Computed values

Compound & System & Method & WF [eV] \\
\hline
(001)-oriented B1 lutetium mononitride surface & 11.8 Å film & DFT (LDA) & 3.50 \\